r²SCAN+rVV10 predicts that the (301̄) face of monoclinic Ga₂Cu₂SeS₃ [C2] has a surface energy of 0.73 J/m2.
GGA-PBEsol predicts that the (111) face of triclinic WV₇La₈O₃₂ [P1] has a surface energy of 0.46 J/m2.
r²SCAN gives the (001) face of monoclinic Cu₂KS₃ [P2₁/c] a surface energy of 0.36 J/m2.
r²SCAN gives the (001) surface of Ni6GaSi [P4/mmm] a surface energy of 2.22 J/m2.
GGA-PBEsol predicts that the (110) face of tetragonal Sc₅GeTe₄ [I4/m] has a surface energy of 0.60 J/m2.
r²SCAN+rVV10 gives the (021) surface of Sr3Ag2Sn3 [Cmcm] a surface energy of 0.85 J/m2.
r²SCAN gives the (011̄5) face of rhombohedral Al₂Ti₅CN₂ [R3̄m] a surface energy of 2.02 J/m2.
r²SCAN predicts that the (101) face of orthorhombic YLaO₃ [Ibca] has a surface energy of 1.05 J/m2.
r²SCAN+rVV10 predicts that the (011̄8) face of rhombohedral ordered Bi₂Se₀.₅S₂.₅ [R3̄m] (remark: perhaps lowered by a distortion) has a surface energy of 0.42 J/m2.
r²SCAN+rVV10 predicts that the (0001) face of rhombohedral Bi₂PbSe₄ [R3̄m] has a surface energy of 0.15 J/m2.
r²SCAN gives the (011̄2) face of trigonal La₈SrBaSi₆O₂₆ [P3] a surface energy of 1.05 J/m2.
r²SCAN gives the (210) face of orthorhombic HfAs₂ [Pnma] a surface energy of 0.97 J/m2.